Simulation summary

BLYP gives Co3Ni2GeSi4 (Amm2) a density of states within about 0.2 eV of the Fermi energy of 0.637 states/eV per atom.
PBEsol predicts that Rh4NiCu5 (P3m1) (biaxially strained by +1% in the (0001) plane) (remark: doubtful) has a density of states within about 0.2 eV of the Fermi energy of 1.085 states/eV per atom.
PBEsol gives fluorite NpO2 a total magnetic moment per atom of 1.00 Bohr magnetons per atom.
r2SCAN+rVV10 gives LiYbAg2P2 (P-3m1) a mean atomic volume of 17.2 A^3/atom.
r²SCAN predicts that Ba4Rh2AuZn (P-6m2) has a density of states within about 0.2 eV of the Fermi energy of 0.775 states/eV per atom.
HSE06 gives Hf4N3 (C2/m) a Debye temperature from elastic wave velocities of 437.9 K.
r2SCAN+D3(BJ) predicts that C18H12N2O2 (C2) (at 4 GPa) (remark: without LO-TO splitting) has a highest phonon wavenumber at q = 0 (without LO–TO splitting) of 3288 1/cm.
r²SCAN gives Au2InO4 (I4_1/a) a theoretical density of 10.97 g/cc, a mean nearest-neighbour (NN) spacing of 2.101 Å, a length of lattice vector a of 5.856 Å, a lattice constant c of 10.12 Å and an average distance from the Au site to its 4 nearest neighbors of 2.086 Å.
LDA predicts that UCo3 (R-3m) (+3% biaxial strain in the (0001) plane) has a density of states within about 0.4 eV of the Fermi energy of 1.659 states/eV per atom, an E_strained − E_unstrained of 29.94 meV per atom and an average in-plane stress (tensile positive) of 12.20 GPa.
PBEsol gives Cs2PF6 (Fm-3m) a mean atomic volume of 19.9 A^3/atom.
r²SCAN gives LiCdInSe3 (Cm) (remark: doubtful) a reciprocal of the direction-averaged inverse hole effective mass of 0.463 m_0.
MACE-MPA-0 (machine-learned potential) predicts that Y5Lu3Sb8 (R-3m) has a bulk modulus B0 of 59 GPa.